DFT results

optB86b-vdW on r²SCAN geometries run on PtAl2 in Fm-3m, dissolved Ga, rich limits set by the pure elements or spontaneous vacancies, ignoring other compounds (remark: the same calculation in r2SCAN missed its lab check) finished: Pt-rich equilibrium activation enthalpy of diffusion via V_Al, with its most stable site as the zero of energy = 1.88 eV, equilibrium activation energy for diffusion by the Al vacancy mechanism, relative to its most stable site (Al-rich limit) = 4.16 eV
r²SCAN run on NbAl₃ (niobium trialuminide) in I4/mmm, tetragonal, Mo solute, rich limits from the elemental reference phases or the onset of spontaneous vacancy formation, neglecting secondary compound phases (remark: this method missed its lab check; this route is in doubt) finished: Nb-rich equilibrium activation enthalpy of diffusion via V_Al, with its most stable site as the zero of energy = 3.56 eV, equilibrium activation energy for diffusion by the Al vacancy mechanism, relative to its most stable site (Al-rich limit) = 6.77 eV
optB86b-vdW on r²SCAN geometries run on TiAl3 in I4/mmm, dissolved Nb, rich limits set by the pure elements or spontaneous vacancies, ignoring other compounds (remark: the same calculation in r2SCAN missed its lab check; this route is in doubt) finished: Ti-rich equilibrium activation enthalpy of diffusion via V_Al, with its most stable site as the zero of energy = 3.00 eV, equilibrium activation energy for diffusion by the Al vacancy mechanism, relative to its most stable site (Al-rich limit) = 5.68 eV
RPBE on r²SCAN geometries run on Al₃Sc (scandium trialuminide) in Pm-3m, cubic, Sb solute, rich limits from the elemental reference phases or the onset of spontaneous vacancy formation, neglecting secondary compound phases (remark: the same calculation in r2SCAN missed its lab check) finished: equilibrium activation energy for diffusion by the Al vacancy mechanism, relative to its most stable site (Al-rich limit) = 1.95 eV, Sc-rich equilibrium activation enthalpy of diffusion via V_Al, with its most stable site as the zero of energy = 1.37 eV
r²SCAN run on AlOs in Pm-3m, cubic, Ta solute, rich limits from the elemental reference phases or the onset of spontaneous vacancy formation, neglecting secondary compound phases (remark: this method missed its lab check) finished: Os-rich equilibrium activation enthalpy of diffusion via V_Al, with its most stable site as the zero of energy = 7.44 eV, equilibrium activation energy for diffusion by the Al vacancy mechanism, relative to its most stable site (Al-rich limit) = 8.33 eV
PBEsol on r²SCAN geometries run on AlSc in Pm-3m, cubic, Bi solute, rich limits from the elemental reference phases or the onset of spontaneous vacancy formation, neglecting secondary compound phases (remark: the same calculation in r2SCAN missed its lab check; this route is in doubt) finished: Sc-rich equilibrium activation enthalpy of diffusion via V_Al, with its most stable site as the zero of energy = 2.77 eV, equilibrium activation energy for diffusion by the Al vacancy mechanism, relative to its most stable site (Al-rich limit) = 3.70 eV
optB86b-vdW on r²SCAN geometries run on AuAl₂ (purple plague) in Fm-3m, cubic, Ti solute, rich limits from the elemental reference phases or the onset of spontaneous vacancy formation, neglecting secondary compound phases (remark: the same calculation in r2SCAN missed its lab check) finished: Au-rich equilibrium activation enthalpy of diffusion via V_Al, with its most stable site as the zero of energy = 2.04 eV, equilibrium activation energy for diffusion by the Al vacancy mechanism, relative to its most stable site (Al-rich limit) = 2.70 eV
PBEsol on r²SCAN geometries run on RhAl in Pm-3m, dissolved Mn, rich limits set by the pure elements or spontaneous vacancies, ignoring other compounds (remark: the same calculation in r2SCAN missed its lab check) finished: Rh-rich equilibrium activation enthalpy of diffusion via V_Al, with its most stable site as the zero of energy = 2.82 eV, equilibrium activation energy for diffusion by the Al vacancy mechanism, relative to its most stable site (Al-rich limit) = 6.47 eV